ScZnBa₂Se₅ [Cmc2₁, no. 36] by r2SCAN+rVV10 -> Sc quadrupolar coupling magnitude 7.60 MHz, highest nuclear quadrupole resonance frequency of scandium 1.49 MHz
InHgS [C2/m, no. 12] by r2SCAN+rVV10 -> S quadrupolar coupling magnitude 7.01 MHz, highest nuclear quadrupole resonance frequency of sulfur 3.51 MHz